Simulation summary

Within rSCAN, a neutral B monovacancy (V(B)) (site 1 of 2) in BN [P6̄m2] (supercell of 48 atoms) is found to have a total spin magnetic moment of the cell of 3 Bohr magnetons and a max. atomic spin moment ms of 0.603 Bohr magnetons.
Sn incorporated on the Al sublattice (Sn(Al)) (site 2 of 3) in HAl₅O₈ [P6₃mc] (1 of 10 replaced) was studied in DFT (r2SCAN), where its total spin magnetic moment of the cell equals 0.938 Bohr magnetons.
Zn incorporated on the Cu sublattice (Zn(Cu)) in CsCuO₂ [Cmcm] (Zn doping level: 25%) was studied in r²SCAN+D3(BJ), where its total spin magnetic moment of the cell equals 1 Bohr magnetons and its max. atomic spin moment ms equals 0.162 Bohr magnetons.
N incorporated on the O sublattice (N(O)) (site 2 of 3) in B-Ta₂O₅ (N doping level: 10%) was studied in DFT (PBEsol), where its total spin magnetic moment of the cell equals 1 Bohr magnetons and its max. atomic spin moment ms equals 0.449 Bohr magnetons.
Within DFT (r2SCAN), As incorporated on the S sublattice (As(S)) in a sheet of WS₂ (As doping level: 7.14%) (remark: doubtful) is found to have a total spin magnetic moment of the cell of 0.333 Bohr magnetons and a max. atomic spin moment ms of 0.034 Bohr magnetons.
Within DFT (r2SCAN), a neutral Ge monovacancy (V(Ge)) (site 4 of 5) in SiGe₅N₈ [Pm] (supercell of 28 atoms) is found to have a total spin magnetic moment of the cell of 4 Bohr magnetons and a max. atomic spin moment ms of 0.665 Bohr magnetons.
A neutral Na monovacancy (V(Na)) in Na₂FeCoF₆ [C2/m] (supercell of 30 atoms) was studied in PW91, where its total spin magnetic moment of the cell equals 22 Bohr magnetons and its max. atomic spin moment ms equals 3.783 Bohr magnetons.
Within PBE+rVV10L, Ge incorporated on the B sublattice (Ge(B)) in B₂Te₅ [I4/m] (1 of 8 replaced) (remark: doubtful) is found to have a total spin magnetic moment of the cell of 0.177 Bohr magnetons and a max. atomic spin moment ms of 0.015 Bohr magnetons.